compound  space group  case  theory  remark  substitution energy [eV]
BaZn2GeSi  #107  strontium at the barium position (Sr_Ba), 1 in every 5 substituted  hybrid DFT (HSE06)  -  0.16
In4PAs3  #6  selenium at the phosphorus position (Se_P), 1 in every 4 substituted  DFT (r2SCAN)  doubtful  -0.07
Ti2TeSe6  -  V substituting for Te in a sheet, 1 in 5  hybrid DFT (HSE06)  doubtful: it includes the strain energy of another functional's geometry  -2.81
Ba2Pd4AuSn3  C222  Ga substituting for Sn (5-fold site), 1 in 9  DFT (r2SCAN)  -  0.02
B20 PdAl  -  platinum at the palladium position (Pt_Pd), 1 in every 16 substituted  TM  doubtful: it includes the strain energy of another functional's geometry  -0.34
Ag2SnSe2Te  #8  bismuth at the tellurium position (Bi_Te), 1 in every 6 substituted  DFT (r2SCAN)  -  0.91
monoclinic tungstic oxide  #14  nickel at the tungsten position (Ni_W) (site 2 of 2), 1 in every 8 substituted  DFT-PBEsol  -  10.84
Au2AgIn2Sn  P-4m2  Li substituting for Au, 1 in 8  DFT (r2SCAN)  -  0.37
AgBiSBr2  #63  arsenic at the sulfur position (As_S), 1 in every 6 substituted  vdW-DF-cx  doubtful: it includes the strain energy of another functional's geometry  1.47
Ga3NPSb  #5  selenium at the antimony position (Se_Sb), 1 in every 5 substituted  DFT-PBEsol  doubtful: it relaxed to a cell whose proportions differ from the given one's by over 8%  -1.13
SrCaSn2Te4  #10  bismuth at the tin position (Bi_Sn) (site 1 of 2), 1 in every 8 substituted  optB88-vdW  doubtful: it includes the strain energy of another functional's geometry  1.25
Ti5Sn3  #193  arsenic at the tin position (As_Sn), 1 in every 12 substituted  hybrid DFT (HSE06)  doubtful: it includes the strain energy of another functional's geometry  -1.39